r2SCAN with HSE06 band edges + a polaron self-interaction correction run on β-gallium sesquioxide, barium at the gallium position, 4i lattice site bonded to 4 O, mean bond length 1.85 Å, best-case growth environment, elemental-referenced chemical potentials of -5.81 eV (Ba) and -3.57 eV (Ga) (remark: not converged with the cell's size; not checked against measurements) finished: formation energy at the VBM for charge state 0 = 5.78 eV
r2SCAN+rVV10 with HSE06 band edges + a hydrogenic model with r2SCAN's band mass run on zinc-blende InAs (F-43m), Sn on In's site, in the growth that favours it most, with chemical potentials relative to the elements of -0.18 eV for Sn and -0.72 eV for In (remark: not checked against measurements) finished: formation energy at the VBM for charge state 0 = -0.09 eV
r2SCAN+rVV10 with HSE06 band edges run on AlSb (F-43m), Mo on Al's site, in the growth that favours it most, with chemical potentials relative to the elements of -0.18 eV for Mo and -0.48 eV for Al (remark: not checked against measurements) finished: formation energy at the VBM for charge state +1 = 2.13 eV, formation energy at the VBM for charge state 0 = 2.95 eV, formation energy at the VBM for charge state -1 = 4.30 eV, formation energy at the VBM for charge state -2 = 5.57 eV, formation energy at the VBM for charge state -3 = 7.51 eV, energy of defect formation with the Fermi level at the gap centre = 2.95 eV
r2SCAN with HSE06 band edges run on InAl7N8 (Cm), Br on N's site, an ordered alloy, on the 2a site with 4 Al neighbours at a mean 1.94 Å, with chemical potentials relative to the elements of -1.53 eV for Br and -0.2 eV for N (remark: a lower state may be missing; not converged with the cell's size; not checked against measurements) finished: formation energy at the VBM for charge state +2 = -0.04 eV, energy of defect formation with the Fermi level at the gap centre = 4.49 eV
r2SCAN with HSE06 band edges run on zinc-blende GeSi, cerium at the silicon position, Δμ_Ce = 0 eV, Δμ_Si = 0 eV, relative to the elemental phases (remark: not converged with the cell's size; not checked against measurements) finished: formation energy at the VBM for charge state +2 = 2.02 eV, formation energy at the VBM for charge state +1 = 1.44 eV, formation energy at the VBM for charge state 0 = 2.06 eV, formation energy at the VBM for charge state -1 = 2.54 eV, formation energy at the VBM for charge state -2 = 3.99 eV, energy of defect formation with the Fermi level at the gap centre = 1.98 eV
r2SCAN with HSE06 band edges run on Si2CN4 (silicon carbodiimide nitride) (Aea2), boron at the silicon position, Δμ_B = -2.75 eV, Δμ_Si = -2.98 eV, relative to the elemental phases (remark: the host itself is unstable; the chemical potentials are unsure; not checked against measurements) finished: formation energy at the VBM for charge state -1 = 4.12 eV, energy of defect formation with the Fermi level at the gap centre = 1.23 eV
r2SCAN with HSE06 band edges + a hydrogenic model with r2SCAN's band mass run on zinc-blende cadmium monosulfide, hafnium at the cadmium position, best-case growth conditions for incorporation, μ_Hf = -2.18 eV and μ_Cd = 0 eV with the elemental standard states as zero (remark: not checked against measurements) finished: formation energy at the VBM for charge state +1 = -0.18 eV, formation energy at the VBM for charge state 0 = 1.90 eV
r2SCAN with HSE06 band edges + a hydrogenic model with r2SCAN's band mass run on Ta3N5 (Cmcm), Ni on Ta's site, on the 8f site with 6 N neighbours at a mean 2.09 Å, with chemical potentials relative to the elements of 0 eV for Ni and -1.68 eV for Ta (remark: not checked against measurements) finished: formation energy at the VBM for charge state 0 = 6.36 eV
r2SCAN with HSE06 band edges run on ZnInGaO4 (IGZO) (R3m), arsenic at the zinc position, best-case growth conditions for incorporation, μ_As = 0 eV and μ_Zn = -1 eV with the elemental standard states as zero (remark: an unsure finite-size correction; not checked against measurements) finished: formation energy at the VBM for charge state +3 = -5.94 eV, energy of defect formation with the Fermi level at the gap centre = -1.40 eV
r2SCAN+rVV10 with HSE06 band edges run on rhombohedral diantimony tritelluride (R-3m), copper at an interstitial site, under the most favourable growth conditions for the dopant, Δμ_Cu = 0 eV relative to the elemental phase (remark: an unsure finite-size correction; a lower state may be missing; not checked against measurements) finished: formation energy at the VBM for charge state +1 = 0.50 eV, energy of defect formation with the Fermi level at the gap centre = 0.71 eV
r2SCAN with HSE06 band edges run on tetragonal perovskite barium metatitanate, tantalum at an interstitial site, under the most favourable growth conditions for the dopant, Δμ_Ta = 0 eV relative to the elemental phase (remark: the perfect host is probably unstable at 0 K; a lower state may be missing; the guest may have taken a host atom's site; not checked against measurements) finished: formation energy at the VBM for charge state +4 = -8.40 eV
r2SCAN+rVV10 with HSE06 band edges run on zinc-blende indium monoantimonide, titanium at an interstitial site, under the most favourable growth conditions for the dopant, Δμ_Ti = -0.82 eV relative to the elemental phase (remark: an unsure finite-size correction; a lower state may be missing; the defect may not keep this charge in a larger cell; not checked against measurements) finished: formation energy at the VBM for charge state +4 = 1.90 eV
r2SCAN+rVV10 with HSE06 band edges run on monoclinic As2Se3 (P21/c), interstitial W, in the growth that favours it most, with chemical potentials relative to the elements of -1.38 eV for W (remark: a lower state may be missing; not checked against measurements) finished: formation energy at the VBM for charge state +3 = 1.59 eV, formation energy at the VBM for charge state +2 = 1.76 eV, formation energy at the VBM for charge state +1 = 2.25 eV, formation energy at the VBM for charge state 0 = 3.15 eV, formation energy at the VBM for charge state -1 = 4.79 eV, formation energy at the VBM for charge state -2 = 6.16 eV
HSE run on normal spinel magnesium aluminium oxide, chromium at an interstitial site, Δμ_i = 0 for all elements, relative to the elemental phases (remark: a lower state may be missing; a hybrid suits this metal reservoir poorly; not checked against measurements) finished: formation energy at the VBM for charge state 0 = 8.42 eV, formation energy at the VBM for charge state -1 = 15.38 eV
r2SCAN with HSE06 band edges run on tetragonal PbTiO3 (P4mm), Ru on Pb's site, in the growth that favours it most, with chemical potentials relative to the elements of 0 eV for Ru and -0.9 eV for Pb (remark: not checked against measurements) finished: formation energy at the VBM for charge state -2 = 6.14 eV, energy of defect formation with the Fermi level at the gap centre = 2.19 eV
HSE run on Zn4SeS3 (P-43m), antimony at the selenium position, ordered alloy, chemical potentials referenced to the elemental phases (remark: an unsure finite-size correction; not checked against measurements) finished: formation energy at the VBM for charge state +5 = 2.10 eV
r2SCAN with HSE06 band edges run on C (carbon) (Fd-3m), arsenic on a lattice site, best-case growth conditions for incorporation, μ_As = 0 eV and μ_C = 0.12 eV with the elemental standard states as zero (remark: not converged with the cell's size; not checked against measurements) finished: formation energy at the VBM for charge state +1 = 5.90 eV, formation energy at the VBM for charge state 0 = 10.93 eV, energy of defect formation with the Fermi level at the gap centre = 8.55 eV
r2SCAN with HSE06 band edges run on HfZrO4 (hafnium zirconate) (P-1), arsenic at an interstitial site, ordered alloy, under the most favorable growth conditions for the defect, Δμ_As = 0 eV relative to the elemental phase (remark: a lower state may be missing; not checked against measurements) finished: formation energy at the VBM for charge state +3 = -3.80 eV, formation energy at the VBM for charge state +2 = -0.27 eV, formation energy at the VBM for charge state +1 = 1.87 eV, formation energy at the VBM for charge state -1 = 9.95 eV, formation energy at the VBM for charge state -2 = 14.58 eV, formation energy at the VBM for charge state -3 = 18.60 eV
r2SCAN with HSE06 band edges run on ceria (ceric oxide), molybdenum at the cerium position, best-case growth conditions for incorporation, μ_Mo = -0.45 eV and μ_Ce = -5.29 eV with the elemental standard states as zero (remark: not checked against measurements) finished: formation energy at the VBM for charge state +2 = -4.25 eV, formation energy at the VBM for charge state 0 = 1.71 eV, energy of defect formation with the Fermi level at the gap centre = -0.63 eV
r2SCAN with HSE06 band edges run on hexagonal La2O3 (P-3m1), interstitial Al, in the growth that favours it most, with chemical potentials relative to the elements of -0.43 eV for Al (remark: a lower state may be missing; not checked against measurements) finished: formation energy at the VBM for charge state +3 = -7.92 eV, formation energy at the VBM for charge state +1 = 0.27 eV, energy of defect formation with the Fermi level at the gap centre = 0.00 eV
r2SCAN with HSE06 band edges run on c-elemental silicon, tungsten at an interstitial site, under the most favourable growth conditions for the dopant, Δμ_W = -0.93 eV relative to the elemental phase (remark: a lower state may be missing; the defect may not keep this charge in a larger cell; not checked against measurements) finished: formation energy at the VBM for charge state -2 = 7.25 eV
r2SCAN with HSE06 band edges run on cubic Y2O3 (Ia-3), interstitial Mo, in the growth that favours it most, with chemical potentials relative to the elements of 0 eV for Mo (remark: a lower state may be missing; not checked against measurements) finished: formation energy at the VBM for charge state +2 = -2.12 eV, formation energy at the VBM for charge state +1 = 1.03 eV, formation energy at the VBM for charge state 0 = 5.20 eV
r2SCAN+rVV10 with HSE06 band edges run on gamma-InSe (R3m), interstitial Si, in the growth that favours it most, with chemical potentials relative to the elements of 0 eV for Si (remark: a lower state may be missing; not checked against measurements) finished: formation energy at the VBM for charge state +2 = 1.54 eV, formation energy at the VBM for charge state 0 = 2.91 eV, formation energy at the VBM for charge state -1 = 4.08 eV, formation energy at the VBM for charge state -2 = 5.37 eV, energy of defect formation with the Fermi level at the gap centre = 2.70 eV
r2SCAN with HSE06 band edges run on α-aluminum(III) oxide (R-3c), platinum at the aluminum position, best-case growth conditions for incorporation, μ_Pt = 0 eV and μ_Al = -6.62 eV with the elemental standard states as zero (remark: not converged with the cell's size; the defect may not keep this charge in a larger cell; an unsure finite-size correction; not checked against measurements) finished: formation energy at the VBM for charge state +3 = -2.02 eV